| compound | space group | case | functional | remark | result |
|---|---|---|---|---|---|
| gas-phase reaction TaI5 → TaI4 + I | - | - | a collision-limit estimate on PBE0-D3(BJ) | not checked against measurements | log10 of an upper bound on the high-pressure rate constant in s⁻¹ (200 °C) -3.4; log10 of an upper bound on the high-pressure rate constant in s⁻¹ (300 °C) 0.2; log10 of an upper bound on the high-pressure rate constant in s⁻¹ (400 °C) 2.7 |
| amorphous In-Zn oxide (In:Zn = 2:1) | - | O atom (bonded to 3 In and 1 Zn at 1.93 to 2.30 Å), defect-free, quenched sample 2 | LAK on r²SCAN geometries | such values missed their lab check; a learned potential made the glass | quadrupole coupling C_Q of ¹⁷O -2.04 MHz |
| OH-terminated amorphous SiO₂ (4.1 OH nm⁻²) | - | bis(ethylcyclopentadienyl)ruthenium adsorbed on a full inhibitor layer of 1,2,4-triazole (bound by triazole + OH* → C2H2N3* + H2O; 3.4 per nm²), lateral cell area: 1.45 nm² | transition-state theory on ωB97M-V//r²SCAN+rVV10 | not checked against measurements; one patch of a glass that a learned potential made; the slab has a lower form; with estimated vibrations | Arrhenius activation energy of molecular desorption (250 °C) 0.78 eV; log10 of the rate constant of molecular desorption in s⁻¹ (150 °C) 8.9; log10 of the rate constant of molecular desorption in s⁻¹ (250 °C) 10.7; log10 of the rate constant of molecular desorption in s⁻¹ (350 °C) 11.9 |
| gas-phase dissociation HfMe4⁺ → HfMe3⁺ + CH3 | - | - | ωB97M-V//ωB97X-D3(BJ) | not checked against measurements | dissociation energy at 0 K 0.97 eV |
| monoclinic gallium(III) oxide (Ga₂O₃) | C2/m | monoclinic β-gallia structure with a > c > b and β = 104°, tensile loading in the [001] direction, all other stresses zero | r2SCAN meta-GGA | - | volume change (at 8.1% tensile strain) 0.5 %; volume change (at 8.4% tensile strain) -0.3 %; volume change (at 8.8% tensile strain) -1.1 %; volume change (at 10% tensile strain) -3.4 % |
| Y-substituted wurtzite Zn₀.₆₇Mg₀.₃₃O (cation-site fraction 12.5%) with compensating cation vacancies (cation-site fraction 6.25%) | - | fully relaxed, single Zn₂₃Mg₁₆Y₆O₄₈ SQS, single domain | r²SCAN+rVV10 | not checked against measurements | elastic constant C11 143 GPa; elastic constant C12 93 GPa; elastic constant C13 81 GPa; elastic constant C33 143 GPa; elastic constant C44 34 GPa |
| polar orthorhombic (Pca21) Hf0.5Zr0.5O2 with Si on 6.25% of the cation sites | - | (111) film at -1% biaxial strain, one quasi-random Hf15Zr15Si2O64 cell, single domain, axis 1 the long one and 3 along the polarization as counted from fluorite | DFT (PBEsol) | not checked against measurements | elastic constant C44 78 GPa; elastic constant C55 51 GPa; elastic constant C66 100 GPa |
| free-standing (001) slab of polar orthorhombic (Pca21) HfO₂ with 4 cation layers | - | polar c axis, 1×2 supercell, 1 O²⁻ added to the positive surface and as many removed from the negative surface per 52 Å² cell, surfaces labeled by the as-cut polarization | r²SCAN on r²SCAN+rVV10 geometries | not checked against measurements; the film left that phase as it relaxed, and what it became depends on the search; rough, as the bare film leaves this phase | energy change from the bare film (per pair of charges put on the faces, negative if favorable) 0.599 eV |
| rutile TiO2 with 1 Zr for Ti in 8 formula units | - | (110) film clamped to the lattice of SnO2, space group Cm | DD-PBE0 on r²SCAN+rVV10 geometries | not checked against measurements; functionals give different space groups; for one orientation of the dopants | theoretical band gap 3.59 eV |
| clean Si0.75Ge0.25(001)-2×1, strained to the lattice of Si (−1.0%) | - | reaction GeH4(g) → GeH3* + H* (dissociative adsorption; GeH3 goes to the Ge atom and H to the Si atom) at the two atoms of one dimer (bare Si and bare Ge), 2.36 nm² cell | transition-state theory on RPBE//r²SCAN+rVV10 | r2SCAN+rVV10 missed its lab check on barriers; one random arrangement of the alloy; other bonds change too | log10 of the rate of crossing the barrier in s⁻¹ (from the gas at 1 Torr, per free site, 400 °C) -0.3; log10 of the rate of crossing the barrier in s⁻¹ (from the gas at 1 Torr, per free site, 600 °C) 0.6; log10 of the rate of crossing the barrier in s⁻¹ (from the gas at 1 Torr, per free site, 800 °C) 1.2; log10 of the rate of crossing the barrier in s⁻¹ (from the gas at 1 Torr, per free site, 1000 °C) 1.6 |
| reaction Ru(tmm)(CO)3* + O* → Ru(CH2C(CH)CH2)(CO)3* + OH* on Ru(10-11) | - | tmm: trimethylenemethane | harmonic transition-state theory on RPBE//rev-vdW-DF2 | - | log10 of the forward rate constant in s⁻¹ (200 °C, per site at unit coverages) -0.7; log10 of the forward rate constant in s⁻¹ (300 °C, per site at unit coverages) 1.7; log10 of the forward rate constant in s⁻¹ (400 °C, per site at unit coverages) 3.5; log10 of the backward rate constant in s⁻¹ (300 °C, per site at unit coverages) 0.2 |
| same-side S divacancy in free-standing single-layer 1T-PtS₂ | - | - | r²SCAN+rVV10 | such values missed their lab check | transition level above valence band (+1/0) 0.34 eV; transition level below conduction band (+1/0) 1.73 eV; transition level relative to the vacuum level (+1/0) -6.34 eV; transition level above valence band (0/-1) 1.86 eV; transition level below conduction band (0/-1) 0.21 eV; transition level relative to the vacuum level (0/-1) -4.82 eV |
| bare Al(111) following iodine adsorption, 1.2 × 10¹⁴ cm⁻² I added | - | lateral cell area of 0.83 nm² | rev-vdW-DF2//r²SCAN+rVV10 | r2SCAN+rVV10 missed its lab check on level shifts | work function 4.50 eV; change in work function from the unmodified surface 0.26 eV |
| gas-phase reaction InMe2(NCO) → InMe2 + NCO | - | - | a collision-limit estimate on ωB97M-V//PBE0-D3(BJ) | not checked against measurements | log10 of an upper bound on the high-pressure rate constant in s⁻¹ (200 °C) -26.4; log10 of an upper bound on the high-pressure rate constant in s⁻¹ (300 °C) -18.6; log10 of an upper bound on the high-pressure rate constant in s⁻¹ (400 °C) -13.0 |
| a single Co adatom on graphene | - | - | DFT (PBEsol) | the same calculation in r2SCAN+rVV10 missed its lab check on barriers; the search for paths was incomplete; a saddle lies slightly off the traced path; functionals disagree on its spin | hopping diffusion barrier in the easiest direction 0.648 eV |
| Si0.5Ge0.5(100)-(2×1), with one H on each dimer atom | - | band of the Ge-H stretch of GeH bonded to Ge and two Si (one mode per cell) at the reacting site before the step Si-H* + HfCl4 → Si-HfCl3* + HCl, 1.2 nm² cell | DFT (PBEsol) | not checked against measurements; one random arrangement of the alloy | infrared intensity (per cell, field normal to the surface) 22 km/mol |
| clean TiN (100) facet | - | reaction RuCp2 → C10H9Ru* + H* (by C-H scission, on the surface's metal atoms; RuCp2 = bis(cyclopentadienyl)ruthenium) at a full inhibitor layer of aniline (bound by aniline → C6H6N* + ½ H2; 4.5 per nm²), less one molecule per cell,, 1.78 nm² slab cell, gas phase at 10 Pa | transition-state theory on r²SCAN+rVV10 | not checked against measurements; an unconfirmed saddle; other bonds change too; with estimated vibrations | log10 of the reverse rate constant in s⁻¹ (250 °C) 11.1 |
| orthorhombic (Pca2_1) HfO₂(001) ferroelectric capacitor with C-terminated TaC(111) electrodes at zero bias | - | 8 cation planes thick, rock-salt TaC strained to fit the film, single domain, polarization counted from cubic fluorite, planes counted from the interface that the polarization points away from | r²SCAN+rVV10 | not checked against measurements; an electrode reconstructed; an interface reacted | out-of-plane polar cation-anion offset in cation plane 2 0.31 Å; out-of-plane polar cation-anion offset in cation plane 3 0.33 Å; out-of-plane polar cation-anion offset in cation plane 4 0.33 Å; out-of-plane polar cation-anion offset in cation plane 5 0.34 Å; out-of-plane polar cation-anion offset in cation plane 6 0.34 Å; out-of-plane polar cation-anion offset in cation plane 7 0.35 Å |
| Al(dmap)(CH3)2 adsorbed on Al/Ni-terminated NiAl(110) | - | dmap: 1-dimethylamino-2-propoxide | rev-vdW-DF2 | - | Al-O bond length within the adsorbate 1.90 Å; C-O bond length within the adsorbate 1.45 Å; longest C-N bond length within the adsorbate 1.50 Å |
| aqueous-phase B–O bond scission by HF₂⁻ in the borosilicate glass model cluster [B(OH)F₂-OSiH₃]⁻ | - | 3 extra explicit H2O, [etchant] = 1 M, dissociative mechanism | PBE0-D3(BJ)/SMD//B3LYP-D4 | this method missed its lab check; in ωB97M-V/SMD it lies below a neighboring minimum, so is no barrier from that side; continuum solvation is poor at so high a charge | Gibbs energy of the first transition state relative to the separated reactants (B-O breaks and H transfer, 25 °C) 87.4 kJ/mol |
| gas-phase reaction Si(nPr)(OMe)3 → SiH(nPr)(OMe)2 + HCHO | - | - | r²SCAN-D4//PBE0-D3(BJ) | not checked against measurements | reaction enthalpy at 298 K 211.5 kJ/mol |
| Ruddlesden-Popper-type Ca₂HfO₄ | - | +2% biaxially strained (001) film, orthorhombic Pbca, axes as in the undistorted Ruddlesden-Popper cell, a ≤ b | PBEsol on r²SCAN+rVV10 geometries | not checked against measurements | mean Born effective charge of O along a -2.53 e; mean Born effective charge of O along b -2.53 e; mean Born effective charge of O along c -2.45 e |
| the Ni vacancy on Al/Ni-terminated D513 Ni2Al3(01-11) | - | ideal cut, lowest-energy termination | r²SCAN + transition-state theory with r²SCAN vibrations | this method missed its lab check on pure metals' adatoms; this ideal face wouldn't be stable in equilibrium | log10 of the defect's own diffusion coefficient in cm²/s at 300 °C (along [100]) -19.5 |
| a-InGaZnO (In:Ga:Zn = 2:1:2) | - | Ga atom (neighbours O at 1.83, 1.85 and 1.88 Å; nearest metal Zn at 2.83 Å; 1.68 Å from the defect) with the most spin in its sphere at an O vacancy (charge +1; the missing O was bonded to 1 In, 1 Ga and 1 Zn; nearest metals Ga at 1.7 Å, Zn at 2.0 Å, In at 2.1 Å, In at 3.3 Å and Zn at 3.4 Å) | r2SCAN meta-GGA | not checked against measurements; a learned potential made the glass; the structure isn't a minimum in HSE06; this method's Ga and In couplings were 30 to 70% too small in two measured radicals; the isotropic part lacks core polarization; this form is never the stable one in HSE06 | isotropic ⁶⁹Ga hyperfine coupling 1129 MHz; principal ⁶⁹Ga hyperfine value (smallest in size) 1076 MHz; principal ⁶⁹Ga hyperfine value (middle in size) 1076 MHz; principal ⁶⁹Ga hyperfine value (largest in size) 1236 MHz |